We ran HSE06 on r2SCAN geometries on a Ga atom (bonded to 4 O; 3.65 Å from the defect) at an O vacancy (charge 0; the missing O was bonded to 2 In, 1 Ga and 1 Zn; nearest metals In at 1.7 Å, Ga at 1.8 Å, Zn at 2.2 Å, In at 2.4 Å and In at 3.4 Å) in amorphous multicomponent oxide with In, Ga and Zn cations in a mole ratio of 3:2:1 (remark: such values missed their lab check; a learned potential made the glass) and found that its NQCC C_Q for Ga-71 is 9.6 MHz.

When the complex formed by O-site F and Al-site La in α-Al2O3 [#167] (lowest-energy configuration for each charge state) is calculated with r2SCAN (remark: not checked against measurements), the defect relaxation volume in charge state +1 at E_F = E_VBM is 19.6 Å^3, the relaxation volume of the defect with charge +1, electron chemical potential at the CBM is 27.5 Å^3, the change in formation energy per unit tensile biaxial strain in the (001) plane for charge state +1 with the Fermi level at the valence band maximum is -552 meV/%, the strain sensitivity of the defect formation energy under [100] uniaxial tensile stress, signed minimum over orientations (q = +1, Fermi level at VBM) is -204 meV/% and the formation energy change per unit tensile strain under [100] uniaxial stress, highest value over orientations, q = +1, E_F at the valence band maximum is -181 meV/%.

We ran r2SCAN on an O atom (bonded to 1 In and 2 Ga; 3.71 Å from the defect) at an O vacancy with one H 3.7 Å away (charge -1; as H on metal; the missing O was bonded to 1 In and 2 Ga; the metals nearest to the vacant site are In at 1.5 Å, In at 2.0 Å, In at 2.4 Å, In at 3.3 Å and Ga at 3.3 Å) in indium gallium oxide (amorphous, 1 In per 1 Ga) (remark: such values missed their lab check; a learned potential made the glass; it may ionize in a larger cell; metals trap two of the electrons, and in HSE06 such forms are almost never as stable as charge +1) and found that its ¹⁷O C_Q is 5.40 MHz and its asymmetry η_Q of the quadrupole coupling tensor is 0.80.

When Ti-site Cd in antiferrodistortive SrTiO3 (charge -1, spin 1/2, about C1 symmetry, nucleus: Ti with 6 O at 1.87 to 2.05 Å, 2.02 Å from the atom with the most spin) is calculated with HSE06 (remark: this charge is never the stable one; some of the distortion may be the host's own), the smallest-magnitude principal value of the ⁴⁷Ti hyperfine tensor is 4.32 MHz, the intermediate-magnitude principal value of the ⁴⁷Ti hyperfine tensor is 4.33 MHz, the ⁴⁷Ti principal hyperfine coupling constant (largest in magnitude) is 4.87 MHz and the core spin-polarisation contribution to the ⁴⁷Ti Fermi contact term is -1.55 MHz.

When the complex formed by Hf-site Zr and a vacancy on the O sublattice in ferroelectric orthorhombic HfO2 (charge +1, spin 1/2, on the O site with 3 Hf at a mean 2.10 Å, about C1 symmetry, nucleus: O with 3 Hf at 2.13 to 2.27 Å and 1 Zr at 2.16 Å, 2.16 Å from the atom with the most spin) is calculated with PBEsol on HSE06 geometries (remark: the electron may be partly the host's own), the a_iso(¹⁷O) is -13.4 MHz, the axial component of the ¹⁷O hyperfine tensor, (A∥ − A_iso)/2 is -2.09 MHz, the C_Q(¹⁷O) is -1.16 MHz and the spin density integrated over the atom's Voronoi cell is 0.015 electrons.

When Sn on Ga's site with added H near the interface of amorphous Al2O3 on β-Ga2O3(-201) (0.5 Å into the β-Ga2O3 from interface 1) is calculated with HSE06 (remark: one site in one model), the total spin magnetic moment (q = +2) is 0.00 Bohr magnetons.

When the second transition state in the aqueous cleavage of the Ge-O bond of Ge(OGeH3)(OH)2-OGeH3 (a cluster model of GeO2) by OH⁻ (3 further explicit waters, etchant at 1 mol/L, associative path; at this point: Ge-O breaks) is calculated with ωB97M-V/SMD//B3LYP-D4, the Wiberg index of the scissile Ge–O bond to the leaving group is 0.15, the intrinsic atomic orbital partial charge on the central germanium atom is 1.72 e and the leaving-oxygen IAO charge is -0.96 e.

We ran harmonic transition-state theory on rev-vdW-DF2 on H2* → 2 H* on Al-terminated Al3Ti(110) at 11.4 Cl nm⁻² precoverage (supercell area of 1.4 nm²) (remark: this method missed its lab check on clean surfaces' barriers; the surface itself rearranges; an adsorbed state may be short-lived; the layer has a lower arrangement that the search missed; the barrier may be far too high, as the path may not begin at the reactant's lowest pose; may include a further rebuilding of the surface; a lower path may have been missed; DFT didn't follow the whole path) and found that its log10 k_fwd (s⁻¹) at 200 °C is 3.0, its log10 k_fwd (s⁻¹) at 300 °C is 4.1 and its log10 k_fwd (s⁻¹) at 400 °C is 4.9.

We ran HSE06 on near-interfacial O_i defect in an a-La2O3/a-SiO2 stack (4.8 Å into amorphous SiO2 from interface 2, bonded to 1 O + 1 Si at charge 0 and to 2 Si at charge -2) (remark: one site in one model; includes a wider rearrangement of the stack; the defect moves or rebonds away from this site; not converged with the cell's size; its depth differs with its charge; this method missed its lab check) and found that its thermodynamic charge-state transition energy (0/-2) measured from the valence band top of amorphous La2O3 is 0.65 eV, its separation between the amorphous La2O3 conduction-band edge and the 0/-2 trap level, E_C − E_t is 4.07 eV, its thermodynamic charge-state transition energy (0/-2) measured from the valence band top of amorphous SiO2 is 2.86 eV and its separation between the amorphous SiO2 conduction-band edge and the 0/-2 trap level, E_C − E_t is 4.61 eV.

When an F atom (in C4F3; bonded to C; F-C 1.30 Å) of reacted hexafluorobutadiene (split into 3 × F (on Al) and C4F3 (on Al and N)) on bare AlN (10-10) substrate (surface coverage 1.08 nm⁻²) is calculated with r2SCAN+rVV10 (remark: other products may be lower), the vertical distance above the highest heavy atom of the adsorbate-free surface is 2.4 angstrom.

We ran r2SCAN on a Ga atom (bonded to 5 O at 1.88 to 2.02 Å) (the higher in coupling of 2 such) in indium gallium oxide (amorphous, 1 In per 5 Ga) (pristine structure from quench run 8) (remark: such values missed their lab check; a learned potential made the glass) and found that its NQCC C_Q for Ga-71 is 16.3 MHz and its asymmetry η_Q of the quadrupole coupling tensor is 0.43.

We ran DD-r2SCAN on O-site N in monoclinic ZrO2 (on O bonded to 3 Zr at 2.09 Å on average, magnetization 0 μB per cell at charge +1 and 1 μB per cell at charge 0) (remark: one charge is never the lowest (negative U); a lower electronic state was found; one vibration describes it poorly; such values missed their lab check) and found that its mean number of phonons emitted (Huang–Rhys factor) on relaxing in charge state +1 from the charge 0 geometry is 31, its effective phonon energy at charge +1, +1/0 configuration coordinate is 77 meV and its effective phonon energy at charge 0, +1/0 configuration coordinate is 39 meV.

When the complex formed by Y-site Al and O-site N in cubic Y2O3 [#206] (charge -1, on the Y site with 6 O at 2.25 to 2.33 Å, atom: Al with 3 O at 1.87 to 1.94 Å and 1 N at 1.91 Å, part of the defect) is calculated with r2SCAN, the Al Bader charge q (ground state) is 2.45 e.

We ran PBEsol on r2SCAN geometries on Mo-site Cu in Mo3Si [#223] (remark: not checked against measurements) and found that its solution energy of Cu relative to bulk Cu and bulk Mo is 1.95 eV.

We ran DD-PBE0 on HSE06 geometries on Ga-site Ir in wurtzite GaN (charge -1, spin 3/2, about C3v symmetry, nucleus: Ga with 4 N at 1.93 to 1.95 Å, 6.38 Å from the atom with the most spin, mean of 6 alike) (remark: the sign means little, as η is near 1) and found that its ⁶⁹Ga nuclear quadrupole coupling eQV_zz/h is -3.96 MHz.

We ran RPBE//r2SCAN+rVV10 on the reaction Al* + 3 F* + Ga(NMe2)3(g) → Al vacancy + AlF2(NMe2)(g) + GaF(NMe2)2(g) at a top Al atom (originally bonded to 6 F) on α-AlF3(01-12) at its sixfold-coordinated site (1.92 nm² supercell) (remark: r2SCAN+rVV10 missed its lab check on which materials etch) and found that its net reaction energy per atom removed is 3.33 eV.

We ran r2SCAN+rVV10 on the Ag interstitial in GaAlSb2 [#115] (chemically ordered alloy) (remark: the guest may have taken a host atom's site) and found that its distance between Ag and its nearest neighbor Ga in the -1 charge state is 2.55 angstrom.

When an O atom (of a hydroxyl; neighbours Zn at 2.08 Å (which has 4 O), Zn at 2.08 Å (4 O), In at 2.17 Å (6 O); H at 0.987 Å; 0.99 Å from the defect) at interstitial H (charge +1; as a hydroxyl; nearest metals Zn at 2.5 Å, Zn at 2.5 Å, In at 2.6 Å, In at 2.7 Å and In at 2.8 Å) in amorphous multicomponent oxide with In, Ga and Zn cations in a mole ratio of 1:3:2 is calculated with LAK with a full core hole on r2SCAN geometries (remark: such values missed their lab check; a learned potential made the glass), the O K-edge absorption onset shift relative to the same atom without the defect is 2.36 eV and the shift of the intensity-weighted mean energy of the O K-edge absorption vs. the same atom with the defect absent is 1.02 eV.

When P substituting for Si at the coincidence interface of tetragonal MoSi2(110) with O-terminated α-quartz SiO2(0001) (one solute atom per 1.59 nm², matched at 9:7 surface cells, rotated by 19°, SiO2 strained by 4.4% and 4%) is calculated with r2SCAN (remark: this method missed its lab check; an idealized interface, with no sites tried inside the SiO2; the partner has distorted; the conductor would break within itself first; the fracture surfaces are metastable; the bare oxygen-rich face may have a lower form), the change in ideal work of separation per segregant atom, Rice-Wang thermodynamic model, segregant on the MoSi2 fracture surface (negative if embrittling) is -1.22 eV and the segregation-induced change in W_sep per unit area (solute staying on the MoSi2 fracture surface) is -0.12 J m-2.

We ran HSE06 ΔSCF on r2SCAN+rVV10 geometries on an O atom (bonded to H and C; donating an H bond to O) of intact adsorbed hexafluoroacetylacetone (enol) on bare InP (110) substrate (surface coverage 0.68 nm⁻²) (remark: not checked against measurements) and found that its oxygen 1s core-level binding-energy shift relative to O bonded to H and C in gaseous Hhfac is -3.25 eV.

When a near-interface H_i at the GaAs(110)/HfO2 interface (1.9 Å into the GaAs from interface 2, the lower (110) face of GaAs against HfO2, bonded to 1 As + 1 Ga at charge +1, bonded to 1 Ga at charge -1) is calculated with HISS (remark: one site in one model; includes a wider rearrangement of the stack; not converged with the cell's size; its depth differs with its charge; the same calculation in HSE06 missed its lab check), the E_t − E_v (+1/-1), GaAs is 0.73 eV.

When a Si atom (bonded to 1 H at 1.72 Å and 4 Si at 2.33 to 2.53 Å; bonded to the added H; 7.4 Å into the Si from the Si/SiO2 interface at the channel's upper face) at interstitial H (charge -1; 7.4 Å into the Si from the Si/SiO2 interface at the channel's lower face) in a stack of ZrO2/SiO2 on a (001)-oriented silicon substrate is calculated with PBEsol ΔSCF on HSE06 geometries (remark: atoms' shifts narrowly missed their lab check; one small model of the interface; the frozen core made Si's shifts 12% too large in test molecules), the XPS binding-energy shift of Si 2p from the same atom's defect-free value is -0.38 eV, the initial-state Si 2p binding energy shift relative to the same atom in the defect-free structure is -0.40 eV and the ΔE_B^final(Si 2p), screening term only, vs. the same atom without the defect is 0.02 eV.

When the complex formed by S-site Cl and Zn-site Na in cubic ZnS (charge 0, atom: S with 3 Zn at 2.28 Å and 1 Na at 2.56 Å, 2.6 Å from the defect) is calculated with r2SCAN ΔSCF (remark: such values missed their lab check, which had only other elements), the S 2p BE shift vs. pristine crystal is -0.64 eV, the initial-state term of ΔE_B(S 2p) (defective minus perfect crystal) is -0.77 eV and the screening contribution to the S 2p binding-energy shift with respect to the pristine crystal is 0.13 eV.

We ran RPBE on r2SCAN+rVV10 geometries on a wurtzite Zn0.67Mg0.33O(0001) capacitor with short-circuited Ta(110) electrodes (film of 8 cation monolayers, minority cations ordered in zigzag chains, bcc Ta strained in-plane to the film, single-domain) (remark: the same calculation in HSE06 missed its lab check; an interface reacted; carriers spilled into the film in r2SCAN+rVV10, so barriers and fields reflect a pinned band edge, not the interface) and found that its electron barrier Φ_e at the interface with negative bound polarization charge is -0.42 eV, its E_C − E_F at the interface that the polarisation points towards is -0.36 eV, its E_F − E_V at the interface that the polarisation points away from is 2.26 eV and its E_F − E_V at the interface that the polarisation points towards is 2.20 eV.

When the transition state of the gas-phase protolysis MoH2(EtCp)2 + N2H4 → MoH2(NH2NH)(EtCp) + EtCpH (singlet path; EtCpH: 1-ethylcyclopentadiene) is calculated with ωB97X-D3(BJ), the magnitude of the imaginary wavenumber is 1232 1/cm and the total Hirshfeld charge of the reactant 1 fragment is -0.18 e.

We ran LAK on r2SCAN+rVV10 geometries on 2H-MoSe2 (P63/mmc) with a substitutional I_Se density of 6.7×10²⁰ cm⁻³ (2.08% of the Se sublattice) (layered bulk, neutral dopants in a periodic supercell, undoped r2SCAN+rVV10 lattice parameters, without SOC) (remark: not checked against measurements; its carriers are neither clearly free nor bound) and found that its doping-induced valence band edge shift (aligned at the host cores) is -0.021 eV, its spectral weight retained by the valence band edge is 99 %, its projection of the VBM state onto I is 0.2 % and its energy of the minority-spin valence band edge relative to the majority-spin edge is 0.032 eV.

We ran RPBE on Sn diffusion along the coincidence interface of Mo(001) with TiN(001) (8:9 supercell match, relative rotation 45°, with the strain (-0.7% and -0.7%) applied to TiN) (remark: the same calculation in r2SCAN missed its lab check; an idealized interface) and found that its segregation energy referenced to the solute's lowest-energy site in bulk Mo (negative values favor segregation) is -1.21 eV.

We ran HSE06 on interstitial Ca in diamond cubic Si [Fd-3m] (charge 0, spin 1, about C3v symmetry, nucleus: Ca with 10 Si at 2.56 to 2.82 Å, part of the defect and with the most spin) (remark: probably depends on the cell's size; the isotropic part lacks core polarization) and found that its isotropic hyperfine coupling constant a_iso of ⁴³Ca is -0.13 MHz and its anisotropic ⁴³Ca hyperfine constant b (A∥ = a + 2b) is 0.16 MHz.

When PF* → F* + P* on Rh(100) is calculated with harmonic transition-state theory on rev-vdW-DF2 (remark: this method missed its lab check on barriers), the log10 k_fwd (s⁻¹) at 200 °C is -1.3, the log10 k_fwd (s⁻¹) at 300 °C is 1.2, the log10 k_fwd (s⁻¹) at 400 °C is 3.0 and the base-10 logarithm of the per-site reverse rate constant in s⁻¹ at 300 °C and unit coverages is 4.6.

When the reaction H2* → 2 H* on Ru(0001) precovered with 1.3 cymene per nm² (1.59 nm² cell, cymene: p-cymene) is calculated with harmonic transition-state theory on RPBE//rev-vdW-DF2 (remark: any barrier to entering the layer is left out), the log10(s_r) at 300 °C, with s_r the reactive sticking coefficient without blocking by the layer is -0.3.

We ran rev-vdW-DF2 on r2SCAN+rVV10 geometries on the reaction Ge-Se + NH3 → Ge-NH2 + H-Se of one molecule with one Ge-Se bond in GeSe with an amorphous structure (on average for 3 bonds taken as representative) (remark: the same calculation in r2SCAN+rVV10 missed its lab check on reaction energies; a learned potential made the glass; many such bonds gave no path; at some sites the attacked bond doesn't fully break) and found that its product-state energy with the free molecule plus empty glass as the zero of energy (negative = more stable) is 1.15 eV.

When polar orthorhombic (Pca21) HfO2 with Sr on 6.25% of the cation sites and compensating vacancies on 3.12% of the O sites ((001) film at -2% biaxial strain, one quasi-random Hf30Sr2O62 cell, uniform polarization reversal through the tetragonal structure) is calculated with PBEsol (remark: the same calculation in r2SCAN+rVV10 missed its lab check; the tetragonal structure is distorted; real films switch at far lower fields), the intrinsic E_c from the steepest slope of the path (forward) is 20.2 MV/cm and the backward intrinsic coercive field (maximum-slope estimate from the switching path) is 9.6 MV/cm.